First-principles data

Calculations on Ge at the Tl position in rhombohedral Sr2TlSbO6 in R-3 (1 in every 4 substituted) with PBEsol yield a ΔE_sub of -2.2 eV.
With r²SCAN, we obtain for tetragonal Fe6Co2N in I4/mmm a formation energy from the elements of -0.1 eV per atom.
With HSE06, we obtain for the (100) surface plane of tetragonal Ti2IrSi2 in P4/mbm (9.1 Å thick film) a DOS within ~0.2 eV of EF of 0.350 states/eV per atom.
Calculations on Sr substituting for Ba in BaMg5Al2 in Immm (25% Sr) with HSEsol yield a DOS within ~0.4 eV of EF of 0.346 states/eV per atom.
Calculations on a neutral Pd-on-Al antisite defect in rhombohedral PdNi3Ga3Al in R3 (32-atom simulation cell, with respect to the elemental phases) with r²SCAN yield a formation energy of 1.7 eV.
With r2SCAN+SOC, we obtain for the (100) surface plane of tetragonal HfGaAl in P4/nmm (3.8 Å thick film) (remark: doubtful: it includes the strain energy of another functional's geometry) a surface formation energy of 1.7 J/m².
With r²SCAN, we obtain for the (100) surface plane of Ruddlesden-Popper distrontium titanate in I4/mmm (9.7 Å thick film) an E_vac − E_CBM of 1.9 eV.
With MACE-MPA-0 (machine-learned potential), we obtain for tetragonal U2Ir2Ga in P4/mbm a formation energy from the elements of -0.5 eV per atom.
With PBEsol, we obtain for trigonal SrMg2P2O8 in P-3 an isotropic shear modulus μ (Hill approximation) of 27.42 GPa, a Young's modulus E in the Hill approximation of 73.72 GPa, a c11 of 120.4 GPa, a c12 of 58.47 GPa and a c13 of 59.28 GPa.
Calculations on Te at the Br position (3-fold site) in monoclinic KBr2Cl in Cm (1 in every 16 substituted) with r²SCAN yield a total magnetic moment per cell of 1 μ_B and a maximum atom-resolved spin moment of 0.396 μ_B.
With HSE06+D3, we obtain for a sheet of monoclinic Bi2SSeI2 in Pm (1-layer) an effective mass of electrons of 0.27 m_e.
Calculations on the (100) surface plane of tetragonal LaIrAuGa2 in P4/nmm (4.3 Å thick film) with v2-sregTM yield a calculated band gap of 0.0 eV.
With r²SCAN, we obtain for the (100) surface plane of tetragonal Ni4Au3 in I4/mmm (4.1 Å thick film) a DOS within ~0.2 eV of EF of 0.633 states/eV per atom, a spin polarization ratio near the Fermi energy of -50.76 % and a maximum atom-resolved spin moment of 0.888 μ_B.
Calculations on tetragonal TlHBr2 in I4/mcm with PBEsol yield a compression modulus of 18 GPa.
Calculations on the (001) surface plane of cubic SrIrSi in P213 (6.4 Å thick film) with r²SCAN yield an average distance from each atom to its closest neighbor of 2.509 Å, a height difference between the highest and lowest nuclei in the film of 5.338 Å and a min. internuclear distance of 2.227 Å.
With LDA, we obtain for the (001) surface plane of monoclinic V6Mo2Mn in C2/m (6.3 Å thick film) a work function φ of 3.9 eV.
Calculations on S at the Te position in a sheet of tungsten telluride (WTe2) (1 in every 24 substituted) with r²SCAN yield a calculated largest gap near EF of 1.143 eV and a calculated energy separation between the highest filled and lowest empty states of 1.143 eV.
With r²SCAN, we obtain for a neutral Bi-on-I antisite defect in a sheet of Bi2O2BrI (periodic cell with 24 atoms) an out-of-plane distance between the outermost atoms of 6.335 Å, a mean outward relaxation of the nearest neighbours around the defect of -0.007 Å and a largest displacement of a host atom of 0.063 Å.
With HSE06, we obtain for Pb at the Ga position (site 1 of 2) in monoclinic In3GaAs4 in Cm (1 in every 6 substituted) (remark: doubtful) a total magnetic moment per cell of 0.496 μ_B and a maximum atom-resolved spin moment of 0.031 μ_B.
Calculations on Ni substituting for Pt (site 2 of 4) in Zr2Pt9Sn in P4/mmm (1 in 18) with r²SCAN yield an a-axis length of 4.005 Å, a unit-cell edge length c of 12.07 Å, an average distance from the dopant site to its 12 nearest neighbors of 2.806 Å and a change in average atomic volume of -1.016 %.
With r²SCAN, we obtain for P at the C position (site 6 of 6) in triclinic GeSi3C3Sn in P1 (1 in every 12 substituted) a DOS within ~0.4 eV of EF of 0.158 states/eV per atom.
Calculations on orthorhombic Pb4S3Se in Pmmn with PET-OMAD-S (machine-learned potential) yield a cell volume per atom of 26 Å^3/atom.
Calculations on the (110) surface plane of monoclinic CaMgAuIn in C2/m (12.4 Å thick film) with PBEsol+D3(BJ) yield a DOS within ~0.2 eV of EF of 0.557 states/eV per atom.
With r²SCAN, we obtain for tetragonal YMn8Fe4 in I4/mmm (remark: doubtful: the cell may not be fully relaxed) an a-axis length of 8.813 Å and a unit-cell edge length c of 4.760 Å.